With DFT-r2SCAN, we obtain for rhodium incorporated on the yttrium sublattice in rhombohedral yttrium oxide fluoride (R-3m, #166) (remark: the spin is unsure) a number of singly occupied orbitals in the +3 charge state of 1, a number of singly occupied orbitals in the +2 charge state of 0.0, a number of singly occupied orbitals in the +1 charge state of 1, a number of singly occupied orbitals in the 0 charge state of 2, a number of singly occupied orbitals in the -1 charge state of 1 and a number of singly occupied orbitals in the -2 charge state of 0.0.
With rev-vdW-DF2, we obtain for SiH3 adsorbed at 4.0 N(CH3)2 nm⁻² precoverage on the Si-terminated tetragonal WSi2(112) surface (1.24 nm² of surface per periodic cell) (remark: this method missed its lab check on clean surfaces) a ΔEf [SiH4(g)/H2(g) reference] of -0.42 eV.
With harmonic transition-state theory on RPBE//rev-vdW-DF2, we obtain for the reaction Ni(CH2CHCH2)(Cp)* → Ni(Cp)* + CH2CHCH2* on Ni/Si-terminated NiSi(111) precovered with 1.7 CH2CHCH2 per nm² (1.16 nm² of surface per periodic cell) (remark: only an estimate, as no saddle converged; may be too fast, as any rise to the separated fragments isn't counted) a log10(kf/s⁻¹) at 200 °C of 9.4, a log10(kf/s⁻¹) at 300 °C of 10.1, a log10(kf/s⁻¹) at 400 °C of 10.6 and a log10 of the reactive sticking coefficient at 300 °C, neglecting site blocking by the layer of -5.8.
With ωB97M-V//r²SCAN+rVV10, we obtain for the reaction NH3(g) + Cl* → NH2* + HCl(g) (exchange with a surface group; the molecule's H atom bonds to the surface group's Cl atom, and the rest of the molecule stays on the surface) at a surface Ga atom on otherwise uncovered (10-10) surface of GaN (with an H-terminated N neighbour, 1.32 nm² supercell) (remark: not checked against measurements) an adsorption energy prior to reaction, negative for binding of -1.87 eV, a ΔE_rxn from the separated reactants to the separated products of 1.51 eV, a pre-desorption reaction energy, from separated reactants to adsorbed products of 0.88 eV and an E_des of the gaseous product of 0.63 eV.
With r²SCAN ΔSCF on r²SCAN+rVV10 geometries, we obtain for a C atom (bonded to 3 H and N; C-N 1.46 Å; one of 5 alike) of intact adsorbed HfCp(NMe2)3 on bare bixbyite In2O3(111) (coverage 0.56 per nm²) (remark: not checked against measurements; at best metastable, as a reacted form is lower) a C 1s BE shift with respect to C attached to 3 H and one N in the free CpHf(NMe2)3 molecule of 0.31 eV, an initial-state contribution to ΔEB(C 1s), referenced to the C site with one N and 3 H neighbors in Hf(C5H5)(NMe2)3(g) of 1.48 eV and a final-state (relaxation) contribution to the C 1s binding-energy shift vs C bound to 3 H and one N in gaseous CpHf(NMe2)3 of -1.17 eV.
With DFT-r2SCAN, we obtain for the (11-20) surface of scandium (Sc) (P63/mmc, #194) (slab thickness 16.7 Å, relaxed 1×1 surface cell, interlayer spacing at the cut 1.67 Å, Sc at a depth of 1.65 Å from the outermost atom) (remark: a lower, probably false magnetic state was set aside) an outward displacement from the ideal bulk position of -0.05 Å, a displacement parallel to the surface from the ideal bulk site of 0.08 Å and a d_min(Sc-Sc) of 3.156 Å.
With PBEsol on r²SCAN geometries, we obtain for the recoil ejection of SiF2 from the surface of α-cristobalite SiO2(101) with 4.9 F per nm², then modified (O replaced by 2 F: 0.6 per nm²) (SiF2 recoiling as a unit along the outward normal, bound to the surface by 2 Si–O bonds, its Si initially 1.00 Å below the uppermost atom, 1.63 nm² supercell at 0 K) (remark: not checked against measurements) a frozen-fragment dissociation energy for loss of neutral SiF2 of 10.47 eV.
Calculations on Ti on Al's site next to Y on Al's site in wurtzite AlN (P63mc) (charge 0, spin 1/2, about Cs symmetry, nucleus: Al with 4 N at 1.88 to 1.92 Å, 2.99 Å from the atom with the most spin) with DFT-HSE06 (remark: the isotropic part lacks core polarization) yield an isotropic component of the aluminum-27 hyperfine interaction of 20.9 MHz and a ²⁷Al anisotropic hyperfine constant b (A∥ = a + 2b) of 0.83 MHz.
With a mean-field microkinetic model on r²SCAN+rVV10//rev-vdW-DF2 (worse than guessing on published processes), we obtain for thermal ALD of Ni on Ni(111) from Ni(acac)2, then N2H4 (doses: 10 Pa for 2 s then 100 Pa for 10 s, with 5 s purges, acac: acetylacetonate) (remark: this model missed its lab check; the model has no sink for the precursor's carbon, so any that stays limits growth; saturation is unsure, as dense layers rebuild the surface) a lowest deposition temperature within the ALD window, scanned from 50 to 400 °C of 300 °C.
With r²SCAN on HSE06 geometries, we obtain for nitrogen incorporated on the oxygen sublattice complexed with gallium incorporated on the hafnium sublattice in hafnium zirconate (HfZrO4) (Pc, #7) (polar orthorhombic phase, Hf and Zr in alternate (001) planes, charge +1, spin 1/2, on the O site with 2 Hf and 1 Zr at a mean 2.11 Å, about C1 symmetry, nucleus: O with 2 Zr at 2.03 to 2.16 Å and 1 Hf at 2.10 Å, 2.61 Å from the atom with the most spin) a CQ(¹⁷O) of 1.56 MHz and an atomic spin population (Voronoi partitioning) of 0.034 electrons.
Calculations on F diffusion along the coincidence interface of Mo(110) with Si-terminated 3C-SiC(111) (lattices matched 6:5 by surface cells, in-plane rotation 19.5°, SiC lattice strained to fit by 2.3% and 0.2%) with DFT-PBEsol (remark: the same calculation in r2SCAN missed its lab check; an idealized interface) yield a diffusion activation energy along [-111], including any defect formation of 1.21 eV, a diffusion activation energy along [1-12], including any defect formation of 1.75 eV, a minimum activation energy over directions, referenced to bulk diffusion of 0.56 eV and a minimum Qgb plus segregation energy, relative to lattice diffusion of -1.81 eV.
Calculations on a Ga atom (bonded to 4 O; 3.88 Å from the defect) at an O vacancy with one H 2.3 Å away (charge -1; as H on metal; the missing O was bonded to 2 In and 1 Ga; the metals nearest to the vacant site are Ga at 1.4 Å, In at 1.8 Å, In at 2.2 Å, Ga at 3.3 Å and Zn at 3.5 Å) in a-InGaZnO4 cooled at a rate of 3 × 10¹² K/s with DFT-r2SCAN (remark: not checked against measurements; a learned potential made the glass; metals trap two of the electrons, and in HSE06 such forms are almost never as stable as charge +1; without the cell's charged background, about 0.2 eV higher per unit of positive charge; with the core hole its sign may differ) yield a Ga 1s binding energy shift without final-state effects, relative to the Ga average in the defect-free film of -0.28 eV and a Ga 1s binding energy shift without final-state effects, relative to the same atom in the absence of the defect of -0.04 eV.